Within rev-vdW-DF2, IrO(CH2CHCH2)(a) → IrO(a) + CH2CHCH2(a) on the iridium (211) surface is found to have a Ir-C distance in the transition state (breaking bond) of 2.24 Å, a magnitude of the transition state's imaginary frequency (rigid slab) of 144 cm-1, a net Bader charge on the adsorbate in the transition state of -0.43 e and a zero-point correction to the forward barrier of -0.02 eV.
Within rev-vdW-DF2, the formation of Ir(CO)3* and CH3CH(CH2)CH3* from Ir(CH3CH(CH2)CH3)(CO)3* on IrAl(110) terminated by both Al and Ir atoms (remark: a lower path, on which other bonds change too, may exist) is found to have a Ir-C distance in the transition state (breaking bond) of 2.64 Å, a magnitude of the transition state's imaginary frequency (rigid slab) of 198 cm-1, a net Bader charge on the adsorbate in the transition state of -1.03 e and a zero-point correction to the forward barrier of -0.08 eV.